When NiZnGa [Amm2] is calculated with HSE06, the calculated band gap is 0.0 eV. When Hg3 Se1 Te2 [Pmm2] is calculated with optB88-vdW, the calculated band gap is 0.0 eV.